Computed values

| Formula | Symmetry | Theory | Lowest zone-center optical phonon frequency from r2SCAN (imaginary modes shown as negative) [cm⁻¹] | Highest optical phonon frequency at the Gamma point calculated with r2SCAN without LO/TO splitting [cm⁻¹] | Lowest phonon frequency at cell-doubling wave vectors from r2SCAN (negative values denote imaginary modes) [cm⁻¹] | Frequency of the most unstable phonon mode from r2SCAN (negative, or 0 if all modes are stable) [cm⁻¹] | Highest lattice vibrational frequency from the r2SCAN meta-GGA [cm⁻¹] | Average phonon frequency (r2SCAN) [cm⁻¹] |
|---|---|---|---|---|---|---|---|---|
| Li1 O6 Ti3 | C2/m, monoclinic | r²SCAN, harmonic | 106 | 664 | 45 | 0 | 725 | 380 |